Calculated properties

Within VASP (PBE, k-mesh), the neutral OV center in 3C-SiC under (−1, −1, −1)% strain is found to have a ZPL of 1.154 eV, a Huang-Rhys (HR) factor S of 1.46, an inverse radiative decay rate of 56.2 ns and a z component of the Stark dipole of -1.06 D.
Within ΔSCF with r²SCAN (spin-purified singlet), strained hBN:C,Be [ε = (+0.8, +1.8)%, C_B at (-1,-1), (0,0), (1,0), (1,1), C_N at (-1,-1), (0,0), (1,0) and Be_B at (0,-1)] is found to have a ZPL of 2.631 eV.
the negatively charged NV center in diamond with two cap silicon atoms was studied in our DFT code (r²SCAN), where its ZPL equals 1.700 eV, its Huang-Rhys (HR) factor S equals 2.49 and its z component of the Stark dipole equals 1.80 D.
3C-SiC:NV⁻ (cap Sn/Sn/Sn, strain ε = (−2%, −2%, +2%)) was studied in ΔSCF r²SCAN, where its ZPL equals 1.025 eV.